GGA-PBE run on MoSi2 (No. 69), substitutional vanadium on the molybdenum site, +0.75% biaxial strain in the (110) plane, 1/9 doping finished: substitutional energy = 0.27 eV
vdW-DF2 run on In9AlGa2Se12 (P31m) finished: hole conductivity effective mass (directional harmonic mean) = 0.128 m_0
GGA-PBEsol run on ordered Sn0.5Ge0.5N(010) surface (No. 46), 11.5 Å thick film finished: EA = 3.90 eV
GGA-PBEsol run on Mg2PCl (No. 187) finished: bulk modulus B = 51 GPa